First-principles data

GGA-PBEsol predicts that trigonal ScGa$_5$N$_6$ (P3m1) has an elastic constant C13 of 100.2 GPa, an elastic constant C33 of 331.7 GPa, an elastic constant C44 of 53.60 GPa, a Poisson's ratio (Hill average) of 0.306, a longitudinal speed of sound in a polycrystal of 7.113 km/s and a transverse speed of sound in a polycrystal of 3.760 km/s.
HSEsol gives tetragonal W$_2$IrRh (P4/mmm) an elastic constant C13 of 236.8 GPa, an elastic constant C33 of 643.3 GPa, an elastic constant C44 of 251.4 GPa, a Poisson's ratio (Hill average) of 0.260, a longitudinal speed of sound in a polycrystal of 5.837 km/s and a transverse speed of sound in a polycrystal of 3.325 km/s.
GGA-PBEsol gives Al4PBiSb2 (P-4m2) an elastic constant C13 of 43.16 GPa, an elastic constant C33 of 82.13 GPa, an elastic constant C44 of 36.95 GPa, a Poisson's ratio (Hill average) of 0.278, a longitudinal speed of sound in a polycrystal of 4.642 km/s and a transverse speed of sound in a polycrystal of 2.573 km/s.
GGA-PBEsol gives trigonal Mn$_2$SiMoC$_4$ (P3m1) an elastic constant C13 of 162.4 GPa, an elastic constant C33 of 380.5 GPa, an elastic constant C44 of 33.80 GPa, a largest spin moment on one atom of 1.775 μB, a Poisson's ratio (Hill average) of 0.371 and a longitudinal speed of sound in a polycrystal of 7.264 km/s.
GGA-PBEsol gives tetragonal CaHfCu$_2$ (P4/mmm) an elastic constant C13 of 45.75 GPa, an elastic constant C33 of 141.1 GPa, an elastic constant C44 of 32.89 GPa, a Drude plasma energy (mean over directions) of 4.028 eV, a Drude plasma energy (in the basal plane) of 4.641 eV and a Drude plasma energy (along c) of 2.366 eV.
LDA predicts that tetragonal Ca$_2$OPo (P4/nmm) has an elastic constant C13 of 20.32 GPa, an elastic constant C33 of 114.3 GPa, an elastic constant C44 of 17.80 GPa and a Poisson's ratio (Hill average) of 0.302.
HSE06 predicts that trigonal AuMgBi (P3m1) has an elastic constant C13 of 29.07 GPa, an elastic constant C33 of 45.08 GPa, an elastic constant C44 of 1.65 GPa, a Poisson's ratio (Hill average) of 0.432, a longitudinal speed of sound in a polycrystal of 2.279 km/s and a transverse speed of sound in a polycrystal of 0.790 km/s.
GGA-PBEsol predicts that tetragonal CsCaH$_2$F (P4/mmm) has an elastic constant C13 of 17.66 GPa, an elastic constant C33 of 104.1 GPa, an elastic constant C44 of 22.72 GPa, a Poisson's ratio (Hill average) of 0.207, a longitudinal speed of sound in a polycrystal of 4.283 km/s and a transverse speed of sound in a polycrystal of 2.603 km/s.
GGA-PBEsol gives hexagonal RbZnSb (P-6m2) an elastic constant C13 of 6.38 GPa, an elastic constant C33 of 36.29 GPa, an elastic constant C44 of 10.94 GPa, a Poisson's ratio (Hill average) of 0.228, a longitudinal speed of sound in a polycrystal of 3.378 km/s and a transverse speed of sound in a polycrystal of 2.005 km/s.
GGA-PBEsol predicts that tetragonal ordered In$_{0.8}$Ga$_{0.2}$P (I-4) has an elastic constant C13 of 54.32 GPa, an elastic constant C33 of 101.4 GPa, an elastic constant C44 of 46.92 GPa, a Poisson's ratio (Hill average) of 0.283, a Vickers hardness (empirical estimate) of 5.358 GPa and a longitudinal speed of sound in a polycrystal of 5.001 km/s.
r²SCAN predicts that tetragonal MgMoNi$_2$C (P4/mmm) has an elastic constant C13 of 80.67 GPa, an elastic constant C33 of 511.3 GPa, an elastic constant C44 of 66.25 GPa, a largest spin moment on one atom of 0.508 μB, a Poisson's ratio (Hill average) of 0.295 and a longitudinal speed of sound in a polycrystal of 6.734 km/s.
GGA-PBEsol predicts that tetragonal CaLa$_2$Mg (P4/mmm) has an elastic constant C13 of 24.15 GPa, an elastic constant C33 of 27.17 GPa, an elastic constant C44 of 28.36 GPa, a Drude plasma energy (mean over directions) of 2.678 eV, a Drude plasma energy (in the basal plane) of 2.769 eV and a Drude plasma energy (along c) of 2.484 eV.